Computed values

With DFT-PBEsol, we obtain for the band of the bend of OH bonded to Hf and Si (one mode per cell) at the reacting site before the step O-HfI3* + H2S → O-HfI2(SH)* + HI (earlier: HfI4 binds at O-H and loses I as HI) on α-cristobalite SiO2(101) with 4.9 single silanols per nm² (1.6 nm² cell) (remark: not checked against measurements) a surface-normal component of the infrared intensity per cell of 75 km/mol.